- PuRb2CsBr5 (Immm, orthorhombic): DFT-HSE06 calculated band gap 0.8 eV
- MoNbCa2O6 (C2/m, monoclinic): r2SCAN+U elastic constant (C11) 302 GPa, elastic constant (C12) 86.3 GPa, elastic constant (C13) 136 GPa, elastic constant (C22) 277 GPa, elastic constant (C23) 142 GPa, elastic constant (C33) 281 GPa